Simulation summary

Q: What does rev-vdW-DF2 give for SiH$_{2}$Cl* on Si-terminated NbSi$_{2}$(10-12) precovered by CH$_{3}$O* at 7.8 nm⁻² (1.53 nm² cell) (remark: the surface itself rearranges)?
A: The nearest-neighbour Si_ads–Nb_surf distance is 2.62 angstrom, the d$_{min}$(Si_ads-Si_surf) is 2.71 angstrom, the nearest-neighbour H_ads–Nb_surf distance is 1.87 angstrom, the maximum Si-H bond length within the adsorbate is 1.67 angstrom and the Si–Cl bond length in the adsorbate is 2.22 angstrom.